formula & space group & system & method & result \\
\hline
trigonal Sn$_{4}$Ni$_{3}$Pt$_{2}$ & P3m1, #156 & - & r2SCAN+rVV10 & density of states within about 0.2 eV of the Fermi level 0.430 states/eV per atom \\
monoclinic Mn$_{2}$SiGe & P2$_{1}$, #4 & -1.6% isotropic strain within the (001) plane & r2SCAN & density of states within about 0.2 eV of the Fermi level 0.323 states/eV per atom; spin polarisation near the Fermi level -40.25 %; largest spin moment on one atom 2.366 μB \\
Nb8Mn & I4/mmm & - & r2SCAN & density of states within about 0.2 eV of the Fermi level 1.138 states/eV per atom \\
hexagonal Cd$_{3}$Ir$_{2}$Sc$_{3}$ & P$\bar{6}$2m, #189 & - & HSE06 & density of states within about 0.2 eV of the Fermi level 0.482 states/eV per atom; shear modulus (Hill average) 45.45 GPa; Young's modulus (Hill average) 119.1 GPa; elastic constant C11 169.8 GPa; elastic constant C12 88.54 GPa; elastic constant C13 62.17 GPa \\
monoclinic PtNiNb$_{2}$ & P2/m, #10 & - & PBEsol & density of states within about 0.2 eV of the Fermi level 0.953 states/eV per atom \\
tetragonal RhNi$_{2}$Zr$_{5}$ & P$\bar{4}$m2, #115 & - & PBEsol & density of states within about 0.2 eV of the Fermi level 0.912 states/eV per atom \\
cubic Fe$_{7}$Ta & Fm$\bar{3}$m, #225 & at the lattice parameters of TaPd$_{7}$ & r2SCAN & density of states within about 0.2 eV of the Fermi level 1.012 states/eV per atom; spin polarisation near the Fermi level -63.62 %; largest spin moment on one atom 3.174 μB \\
monoclinic Al$_{2}$Fe$_{2}$La$_{2}$C & C2/m, #12 & - & PBEsol & density of states within about 0.2 eV of the Fermi level 0.734 states/eV per atom \\
monoclinic Cr$_{2}$NbSe$_{5}$S & Cm, #8 & uniaxial [010] strain of +1% & r2SCAN+rVV10 & density of states within about 0.2 eV of the Fermi level 0.306 states/eV per atom; spin polarisation near the Fermi level 37.79 %; largest spin moment on one atom 2.896 μB \\
Sc3BiO & Pm-3m & - & MS1 & density of states within about 0.2 eV of the Fermi level 1.117 states/eV per atom \\
trigonal Ti$_{3}$S$_{4}$Te$_{2}$ & P$\bar{3}$m1, #164 & - & LDA & density of states within about 0.2 eV of the Fermi level 0.390 states/eV per atom \\
Ni5CuP & P4/mmm & - & optPBE-vdW & density of states within about 0.2 eV of the Fermi level 1.126 states/eV per atom \\